(1 0 4)-oriented ThCu2Si2 surface [I4/mmm, no. 139]; r²SCAN; surface energy: 1.44 J/m²
(2 0 1)-oriented ordered Hf0.25Ti0.75C surface [Cmmm, no. 65]; r²SCAN; surface energy: 1.76 J/m²
KSr6 [R-3], (11-20) surface; r²SCAN; surface energy: 0.27 J/m²
(0001)-oriented Sc3InS6 surface [R3, no. 146]; r²SCAN; surface energy: 0.32 J/m²
(0 1 0)-oriented Mg2Ru3O8 surface [C2/m, no. 12]; r²SCAN; surface energy: 1.43 J/m²
(11-21)-oriented NaLi2Pb3 surface [P6/mmm, no. 191]; r²SCAN (remark: perhaps lowered by a distortion); surface energy: 0.35 J/m²
(1 1 0)-oriented SrB4O7 surface [Pmn21, no. 31]; r2SCAN+rVV10; surface energy: 1.32 J/m²
TiW8 [I4/mmm], (301) surface; r²SCAN; surface energy: 3.43 J/m²
(21-31)-oriented ordered In1.5Ga0.5O3 surface [R-3, no. 148]; r²SCAN; surface energy: 1.26 J/m²
Pt2Ge3 [Pnma], (410) surface; r²SCAN; surface energy: 1.08 J/m²
Ag2ZnSiTe4 [I-42m], (001) surface; r2SCAN+rVV10; surface energy: 0.41 J/m²
(1 1 -1)-oriented MgGaF5 surface [C2/c, no. 15]; r²SCAN; surface energy: 0.66 J/m²
Ca5GeSi2 [I4/mcm], (103) surface; r²SCAN; surface energy: 0.92 J/m²
(1 3 1)-oriented NaGd2Te3 surface [C2/m, no. 12]; r²SCAN; surface energy: 0.37 J/m²
(1 3 1)-oriented GdNiSi3 surface [Cmmm, no. 65]; r2SCAN+rVV10; surface energy: 1.60 J/m²
NaAsS2 [P21/c], (120) surface; r2SCAN+rVV10; surface energy: 0.30 J/m²